DFT results

Formula & Symmetry & Case & Method & Result \\
\hline
BiAgO2 & C2/c, #15 & - & r2SCANh & calculated Eg (direct) 2.02 eV; D_calc 8.03 g cm⁻³; E_hull (compound itself excluded from the hull) 65 meV per atom \\
CuLiAs & F-43m, #216 & - & DFT-r2SCAN & ρph(300 K) along the best-conducting direction (r2SCAN) 10.07 micro-ohm cm; ratio of the largest to the smallest principal resistivity calculated with r2SCAN 1.00; ρph(77 K) from Ziman's formula with r2SCAN 1.46 micro-ohm cm; phonon-limited temperature coefficient of resistivity α (r2SCAN, 300 K) 0.370 % per K; τ_Drude (300 K, r2SCAN) 10.9 fs; plasma energy ħω_p (r2SCAN) 6.68 eV \\
BeCN2 & I-42d, #122 & - & r2SCANh & volume 9 Å^3/atom \\
SnZn2P2Te & I-4m2, #119 & temperature: 300 & Boltzmann equation in r2SCAN+rVV10 & average lattice thermal conductivity at room temperature (r2SCAN+rVV10) 18.6 W/m·K; 300 K lattice thermal conductivity (LTC) in the lowest-κ direction from r2SCAN Boltzmann transport calculations 11.17 W/m·K; ratio of κL in the most conductive direction to that in the least conductive at room temperature (Boltzmann transport, r²SCAN) 2.00; mean ratio of phonon line width to phonon frequency at room temperature (DFT-BTE, r2SCAN) 0.50 %; fraction of the phonon thermal conductivity carried by interband tunneling at room temperature (r2SCAN BTE) 0.00 % \\